Computed values

With a mean-field microkinetic model on optB88-vdW//rev-vdW-DF2 (worse than guessing on published processes), we obtain for the CpMo(CO)2NO/O2 thermal ALD process for Mo on Mo(321) (doses: 10 Pa for 2 s then 100 Pa for 10 s, with 5 s purges) (remark: this model missed its lab check; every site acts as a step edge in the model; the model has no sink for the precursor's carbon, so any that stays limits growth; saturation is unsure, as dense layers rebuild the surface; self-limited growth) a net Mo gain per ALD cycle at a substrate temperature of 400 °C of 5.0 atoms/nm².